First-principles data

YbMn2Si2 (I4/mmm) / r²SCAN / Mn spin moment magnitude (with SOC) 3.28 Bohr magnetons